Computed values

r²SCAN run on Mg2AlO2(BO3) (space group Pbam) finished: heat of formation = -3.02 eV per atom
r2SCAN+rVV10 run on ordered Cd0.25Zn0.75O (space group I-42m, tetragonal) finished: cell volume per atom = 12.7 Å^3/atom
r2SCAN+rVV10 run on KBe6IBr12 (space group R-3) finished: heat of formation = -1.12 eV per atom
optB86b-vdW run on SnGeTe2 (space group Pmn21) finished: heat of formation = -0.15 eV per atom
the study of doping limits (r2SCAN, against HSE06's band edges) run on GaAlSb2 (space group I-42d) finished: lowest Fermi level attainable by p-type doping, referenced to the VBM = -0.65 eV, n-type doping limit below the CBM = 0.00 eV
r2SCAN+rVV10 run on BiZnF7 (space group Pmma, orthorhombic) finished: net magnetic moment μ = 0.00 μB per atom
r²SCAN run on Pt (space group P63/mmc, hexagonal) finished: density = 21.12 g/cm³, energy relative to the most stable decomposition products = 35 meV/atom, cohesive energy = 5.65 eV per atom, D(E_F) = 1.73 per eV per atom [experiment: Pt (fcc, Fm-3m): density = 21.46 g/cm³ (298 K, X-ray density), cohesive energy = 564 kJ/mol (0 K)]
r²SCAN run on Sr6PbGeO2(121) slab (space group Cmcm, orthorhombic) (remark: on (121), with the saddle 0.45 eV below the gas) finished: r2SCAN NH3(g) dissociative chemisorption barrier = 0.00 eV
r²SCAN run on LaB2C2 (space group P4/mbm, tetragonal), isolated Cu impurity finished: solution energy of Cu relative to its pure element = 2.44 eV, Cu solution enthalpy at saturation = 2.46 eV, ΔV per Cu atom = 13.2 Å3, excess of the dissolution enthalpy at saturation over its element-referenced value = 0.02 eV
r2SCAN+rVV10 run on Mg4CdTeSe4 (space group Imm2, orthorhombic) finished: density = 3.91 g/cm³, energy relative to the most stable decomposition products = 52 meV/atom, cohesive energy = 3.42 eV per atom
r2SCAN+rVV10 run on CaCO3·H2O (space group Cmcm, orthorhombic) finished: density = 2.38 g/cm³, energy relative to the most stable decomposition products = 59 meV/atom, cohesive energy = 5.14 eV per atom
r²SCAN run on IrCu2Zn (space group P4/nmm) finished: computed energy gap = 0.00 eV
r²SCAN run on CsSr3Nb8O16 (space group P21/m, monoclinic) finished: heat of formation = -2.81 eV per atom
r2SCAN+U run on Ca3Mn2Si4O14 (space group C2/c) finished: compression modulus = 98 GPa
r²SCAN run on Co9S4 (space group I4/m, tetragonal) finished: cell volume per atom = 12.9 Å^3/atom
harmonic phonons (r2SCAN, with PBEsol+U's Born charges) run on BaPd7ClF15 (space group R3, rhombohedral) finished: frequency of the lowest-lying optic mode at the Brillouin-zone centre (r²SCAN, imaginary taken as negative) = 53 cm^-1, r2SCAN wavenumber of the highest optical mode at Γ excluding the non-analytical term = 450 cm^-1, minimum r2SCAN phonon frequency at cell-doubling zone-boundary points (negative if imaginary) = 37 cm^-1, largest imaginary phonon frequency (r2SCAN, given as negative, 0 if none) = 0 cm^-1, phonon cutoff frequency from r2SCAN = 486 cm^-1, r²SCAN mean phonon frequency = 223 cm^-1